Calculated properties

Q: What does HSE06 give for substitutional Nb on the Mo site neighboring substitutional O on the S site in 2H-molybdenum(IV) sulfide (2H polytype, at the measured lattice, charge -1, Cs symmetry)?
A: The average O–Mo bond length over 2 bonds to the defect O is 2.057 angstrom.